Task: estimate the LAK result for Na₃Nb₂BiO₉ (space group #164) (remark: doubtful: it includes the strain energy of another functional's geometry).
Answer: formation energy -2.15 eV per atom

Task: estimate the PET-OMAD-S (machine-learned potential) result for CdZn₃Sn₂O₈ (space group #166).
Answer: shear modulus (Hill average) 42.48 GPa, Young's modulus (Hill average) 116.6 GPa, elastic constant C11 224.4 GPa, elastic constant C12 117.2 GPa, elastic constant C13 113.5 GPa and elastic constant C33 231.3 GPa

Q: What does SCAN give for ZrRhAs (space group #216)?
A: The electron effective mass is 0.89 electron masses.

Q: What does r2SCAN meta-GGA give for MgS (space group #136)?
A: The calculated smallest direct gap is 4.080 eV.

Q: What does HSEsol give for In₂Al₂AsSb₃ (space group #115)?
A: The volume is 29.7 Å³ per atom.

Q: What does r2SCAN+rVV10 give for RhAg2 (space group I4/mmm)?
A: The magnetic moment is 0.26 μB per atom.

Task: estimate the r2SCAN meta-GGA result for Ga2Al2TeSe5 (space group P1).
Answer: calculated band gap 2.01 eV

Q: What does MACE-MPA-0 (machine-learned potential) give for Sr8RuPt3 (space group Pm-3m)?
A: The volume is 34.1 Å³ per atom.

Q: What does r2SCAN meta-GGA give for SrBiAsO₆ (space group #149)?
A: The formation energy is -1.69 eV per atom.

Task: estimate the DFT (PBEsol) result for AgSn₂Te₃ (space group #71) (+2% uniaxial strain along [010]).
Answer: volume 28.4 Å³ per atom

Task: estimate the SevenNet-0 (machine-learned potential) result for HfMoGe (space group #62) (+0.5% biaxial strain in the (010) plane).
Answer: volume 17.4 Å³ per atom

Task: estimate the r2SCAN meta-GGA result for Fe₃Al₂Sn (space group #164).
Answer: lattice constant a 4.303 Å, lattice constant c 5.162 Å, density 6.824 g/cm³ and mean distance to the nearest neighbour 2.556 Å

Q: What does r2SCAN+rVV10 give for MoAg₃ (space group #47)?
A: The density of states within about 0.2 eV of the Fermi level is 0.633 states/eV per atom.

Task: estimate the r2SCAN meta-GGA result for Ra4TeSeF4 (space group Cmmm).
Answer: highest zone-centre vibration of the computed cell 270.9 cm⁻¹ and energy of mixing from Ra2TeF2 and Ra2SeF2 in the I4/mmm structure 9.487 meV/atom

Task: estimate the r2SCAN meta-GGA result for ZrGeO4 (space group I41/a).
Answer: mean electronic relative permittivity 4.529, long-wavelength refractive index (mean over directions) 2.128 and birefringence (extraordinary less ordinary index) -0.058

Task: estimate the r2SCAN meta-GGA result for ScAl₄N₅ (space group #119) (-0.75% uniaxial strain along [100]).
Answer: lowest optical phonon at the zone centre (negative if imaginary) 143.5 cm⁻¹, mean lattice thermal conductivity at 300 K 102.8 W/(m K), lattice thermal conductivity across the c axis at 300 K 132.7 W/(m K) and mean lattice thermal conductivity at 300 K with a single isotope of each element 102.8 W/(m K)

Q: What does HSE06 hybrid DFT give for YZr₂Ni (space group #99)?
A: The volume is 21.9 Å³ per atom.

Task: estimate the DFT (PBEsol) result for CrCo₂Zn (space group #225).
Answer: bulk modulus 231 GPa

Task: estimate the DFT (PBEsol) result for Y₆Ge₂Te₃Se (space group #5).
Answer: formation energy -1.41 eV per atom

Q: What does DFT (PBEsol) give for Ba₄SrAu₂S₈ (space group #139)?
A: The elastic constant C44 is 21.50 GPa, the highest zone-centre vibration of the computed cell is 318.2 cm⁻¹, the Poisson's ratio (Hill average) is 0.304, the longitudinal speed of sound in a polycrystal is 3.825 km/s, the transverse speed of sound in a polycrystal is 2.030 km/s and the elastic Debye temperature is 227.8 K.

Q: What does r2SCAN meta-GGA give for δ′-NbN (+1% biaxial strain in the (11-20) plane, other dimensions held)?
A: The mean distance to the nearest neighbour is 2.224 Å, the shortest distance from N to its first shell of neighbours is 2.224 Å and the longest distance from N to its first shell of neighbours is 2.231 Å.

Task: estimate the mTASK result for SnSbO₂I (space group #107).
Answer: hole mass (harmonic mean over directions) 0.819 m_e

Task: estimate the r2SCAN meta-GGA result for NaAlAsH (space group #186) (+2% uniaxial strain along [11-20]).
Answer: lattice constant a 3.990 Å, lattice constant c 10.75 Å, density 2.786 g/cm³, mean distance to the nearest neighbour 2.051 Å, shortest distance from Al to its first shell of neighbours 1.655 Å and longest distance from Al to its first shell of neighbours 1.655 Å

Task: estimate the DFT (PBEsol) result for In₃Al₂P₃As₂ (space group #44) (-1% biaxial strain in the (001) plane).
Answer: calculated band gap 0.79 eV

Q: What does r2SCAN+rVV10 give for TaRuAs (space group F-43m)?
A: The calculated smallest direct gap is 1.318 eV.

Q: What does r2SCAN+D3(BJ) give for As₄SOSe₄ (space group #8)?
A: The mean distance from S to its 3 nearest neighbours is 2.452 Å and the mean distance from O to its 3 nearest neighbours is 2.132 Å.

Task: estimate the DFT (PBEsol) result for BiAuTe₂ (space group #166).
Answer: formation energy 0.03 eV per atom

Q: What does optPBE-vdW give for TeSe₂ (space group #12) (remark: without LO-TO splitting)?
A: The highest zone-center phonon is 193 cm⁻¹.

Task: estimate the r2SCAN+SOC result for Ru₂AgGa₄ (space group #139).
Answer: density of states within about 0.2 eV of the Fermi level 0.413 states/eV per atom

Task: estimate the DFT-LDA result for NiAs-type ScTe.
Answer: volume 24.0 Å³ per atom

Q: What does GLLB-SC give for Ba₂ZrHfO₆ (space group #225)?
A: The calculated smallest direct gap is 6.352 eV.

Q: What does PET-OMAD-S (machine-learned potential) give for RbKZn₂P₂ (space group #164)?
A: The lowest optical phonon at the zone centre (negative if imaginary) is 57.44 cm⁻¹.